{"formula": "AgLaS3Sr", "sg": "C2/m", "xc": "DFT (PBEsol)", "remark": "doubtful", "direction-averaged optical dielectric constant": 7.048, "polarization-averaged long-wavelength refractive index": 2.655}
{"formula": "SiGe3N4O2", "sg": "P1", "xc": "BLYP", "direction-averaged optical dielectric constant": 3.725, "polarization-averaged long-wavelength refractive index": 1.930}
{"formula": "Ag2GaSScSe3", "sg": "P1", "xc": "DFT (PBEsol)", "direction-averaged optical dielectric constant": 8.083, "polarization-averaged long-wavelength refractive index": 2.843}
{"formula": "GaIn3SSe2Te", "sg": "Pm", "xc": "DFT (r2SCAN)", "direction-averaged optical dielectric constant": 10.30, "polarization-averaged long-wavelength refractive index": 3.210}
{"formula": "BaWS4", "sg": "I41/a", "xc": "r2SCAN+D3(BJ)", "direction-averaged optical dielectric constant": 5.292, "polarization-averaged long-wavelength refractive index": 2.300}
{"formula": "GeHgMgP4Si", "sg": "I-4", "xc": "DFT (PBEsol)", "direction-averaged optical dielectric constant": 11.83, "polarization-averaged long-wavelength refractive index": 3.440}
{"formula": "Ac2BrH2P", "sg": "P-3m1", "xc": "DFT (PBEsol)", "direction-averaged optical dielectric constant": 7.844, "polarization-averaged long-wavelength refractive index": 2.801}
{"formula": "Al8As6PSb", "sg": "R3m", "xc": "DFT (PBEsol)", "remark": "doubtful", "direction-averaged optical dielectric constant": 9.733, "directionally averaged lattice thermal conductivity κ_L at 300 K [W m⁻¹ K⁻¹]": 28.64, "lattice thermal conductivity perpendicular to the c axis at 300 K [W m⁻¹ K⁻¹]": 34.07, "lattice thermal conductivity in the c direction at 300 K [W m⁻¹ K⁻¹]": 17.76, "directionally averaged lattice thermal conductivity at 300 K without isotope scattering [W m⁻¹ K⁻¹]": 28.76, "polarization-averaged long-wavelength refractive index": 3.120}
{"formula": "SrGe4Se5", "sg": "Immm", "xc": "DFT (PBEsol)", "remark": "doubtful", "direction-averaged optical dielectric constant": 28.33, "polarization-averaged long-wavelength refractive index": 5.323}
{"formula": "Cu2GaBS4", "sg": "I-42m", "xc": "DFT (r2SCAN)", "remark": "doubtful", "direction-averaged optical dielectric constant": 7.581, "polarization-averaged long-wavelength refractive index": 2.753}
{"formula": "Cl2HgSb2Te2", "sg": "C2/m", "xc": "DFT (r2SCAN)", "remark": "doubtful", "direction-averaged optical dielectric constant": 10.05, "polarization-averaged long-wavelength refractive index": 3.170}
{"formula": "Ag2BeS4Si", "sg": "I-42m", "xc": "DFT (r2SCAN)", "direction-averaged optical dielectric constant": 5.847, "polarization-averaged long-wavelength refractive index": 2.418, "signed birefringence (n_ε − n_ω)": 0.195}
{"formula": "Li2TlPO4", "sg": "I-42m", "xc": "DFT (LDA)", "direction-averaged optical dielectric constant": 3.708, "polarization-averaged long-wavelength refractive index": 1.926, "signed birefringence (n_ε − n_ω)": -0.020}
{"formula": "Sr2Ca4TeSeS4", "sg": "C2", "xc": "DFT (r2SCAN)", "direction-averaged optical dielectric constant": 4.806, "polarization-averaged long-wavelength refractive index": 2.192}
{"formula": "BrCa2I5K2", "sg": "Amm2", "xc": "DFT (PBEsol)", "direction-averaged optical dielectric constant": 3.644, "polarization-averaged long-wavelength refractive index": 1.909}
{"formula": "Br2CaCd", "sg": "R-3m", "xc": "DFT (r2SCAN)", "direction-averaged optical dielectric constant": 3.816, "polarization-averaged long-wavelength refractive index": 1.953, "signed birefringence (n_ε − n_ω)": -0.355}
{"formula": "BaCaO6Os", "sg": "P3", "xc": "DFT (PBEsol)", "remark": "doubtful: two programs disagree under PBEsol", "direction-averaged optical dielectric constant": 7.224, "polarization-averaged long-wavelength refractive index": 2.688}
{"formula": "Al4As2NP", "sg": "I-4", "xc": "DFT (PBEsol)", "remark": "doubtful", "direction-averaged optical dielectric constant": 9.463, "directionally averaged lattice thermal conductivity κ_L at 300 K [W m⁻¹ K⁻¹]": 26.24, "lattice thermal conductivity perpendicular to the c axis at 300 K [W m⁻¹ K⁻¹]": 27.15, "lattice thermal conductivity in the c direction at 300 K [W m⁻¹ K⁻¹]": 24.43, "directionally averaged lattice thermal conductivity at 300 K without isotope scattering [W m⁻¹ K⁻¹]": 26.24, "polarization-averaged long-wavelength refractive index": 3.076}
{"formula": "BiO5P", "sg": "C2/c", "xc": "DFT (PBEsol)", "remark": "doubtful", "direction-averaged optical dielectric constant": 4.718, "polarization-averaged long-wavelength refractive index": 2.172}
{"formula": "BaTiP2S8", "sg": "P-3", "xc": "DFT (PBEsol)", "remark": "doubtful", "direction-averaged optical dielectric constant": 11.52, "polarization-averaged long-wavelength refractive index": 3.394}
{"formula": "ordered Cs1.5Rb0.5Te", "sg": "P-4m2", "xc": "PBEsol+D3(BJ)", "direction-averaged optical dielectric constant": 3.562, "polarization-averaged long-wavelength refractive index": 1.887, "signed birefringence (n_ε − n_ω)": 0.001}
{"formula": "Cs3RbCu2P2", "sg": "Pm", "xc": "DFT (r2SCAN)", "remark": "doubtful", "direction-averaged optical dielectric constant": 6.092, "polarization-averaged long-wavelength refractive index": 2.468}
{"formula": "O6P2Ra", "sg": "P-31m", "case": "in the RaAs2O6 lattice", "xc": "DFT (LDA)", "direction-averaged optical dielectric constant": 3.409, "polarization-averaged long-wavelength refractive index": 1.846, "signed birefringence (n_ε − n_ω)": -0.087}
{"formula": "Mg2STe3Zn2", "sg": "Pmm2", "xc": "DFT (PBEsol)", "remark": "doubtful", "direction-averaged optical dielectric constant": 6.885, "polarization-averaged long-wavelength refractive index": 2.624}